r²SCAN+rVV10 run on orthorhombic In7Te (indium telluride) (No. 65), (9 1 -1) facet (remark: perhaps lowered by a distortion) finished: surface formation energy = 0.36 J m⁻²
r²SCAN+U+rVV10 run on orthorhombic Sr2Ag2O5 (strontium silver oxide) (No. 33), (0 1 0) facet finished: surface formation energy = 0.92 J m⁻²
r²SCAN run on monoclinic Sc2Mn3Al intermetallic (No. 5), (4 0 -1) facet finished: surface formation energy = 1.63 J m⁻²
r²SCAN run on hexagonal Al3BC3 (No. 194), (21-30) facet finished: surface formation energy = 1.94 J m⁻²
r²SCAN+rVV10 run on hexagonal Tl3OCl (No. 194), (11-20) facet finished: surface formation energy = 0.26 J m⁻²
r²SCAN run on cubic Ta2WRu intermetallic (No. 225), (2 1 1) facet finished: surface formation energy = 3.33 J m⁻²
r²SCAN run on hexagonal Zr2MnFe3 intermetallic (No. 194), (10-11) facet finished: surface formation energy = 2.31 J m⁻²
r²SCAN+rVV10 run on monoclinic CuBeGaSe3 (copper beryllium gallium selenide) (No. 9), (0 1 0) facet finished: surface formation energy = 0.61 J m⁻²
r²SCAN+rVV10 run on Cd4SeS3 (Pmn21), (230) surface finished: surface formation energy = 0.51 J m⁻²
r²SCAN+rVV10 run on tetragonal AgCd2InSe4 (silver cadmium indium selenide) (No. 121), (1 0 1) facet finished: surface formation energy = 0.51 J m⁻²
r²SCAN run on ZnAl2O4 spinel (Fd-3m), (100) surface (remark: may be polar) finished: surface formation energy = 2.29 J m⁻²
r²SCAN run on δ-SnAu, (20-21) facet finished: surface formation energy = 0.66 J m⁻²
r²SCAN run on SiO2 (C2/m), (100) surface (remark: may be polar) finished: surface formation energy = 1.29 J m⁻²; vs experiment: SiO2 (phase not stated): mean surface energy = 0.287 J/m² (surface free energy in vacuo)
r²SCAN+rVV10 run on monoclinic silicon pyrophosphate (No. 14), (1 1 1) facet finished: surface formation energy = 1.34 J m⁻²
r²SCAN run on rhombohedral Zr2NiAl3 intermetallic (No. 166), (20-25) facet finished: surface formation energy = 2.08 J m⁻²
r²SCAN+rVV10 run on tetragonal HgSnBi2 intermetallic (No. 123), (0 0 1) facet finished: surface formation energy = 0.39 J m⁻²
r²SCAN run on cubic ordered Ge0.125Si0.875 (No. 215), (3 1 1) facet finished: surface formation energy = 1.45 J m⁻²
r²SCAN run on tetragonal Y2Ni2Ga7Ge (yttrium nickel gallium germanide) (No. 107), (1 1 8) facet, ISPIN = 1 finished: surface formation energy = 1.13 J m⁻²
r²SCAN run on Hf5AgBi3 (P63/mcm), (10-10) surface finished: surface formation energy = 0.99 J m⁻²
r²SCAN+rVV10 run on rhombohedral CuNbF6 (copper niobium fluoride) (No. 148), (2-1-16) facet finished: surface formation energy = 0.34 J m⁻²
r²SCAN run on stannite GaZn2CuS4, (1 0 1) facet finished: surface formation energy = 0.64 J m⁻²
r²SCAN run on Ti3TaIn2N2 (P3m1), (01-11) surface finished: surface formation energy = 1.64 J m⁻²
r²SCAN run on tetragonal HgMgSi2As4 (No. 82), (1 1 0) facet finished: surface formation energy = 0.63 J m⁻²
r²SCAN+rVV10 run on tetragonal Y2SiSe (No. 141), (0 0 1) facet finished: surface formation energy = 0.90 J m⁻²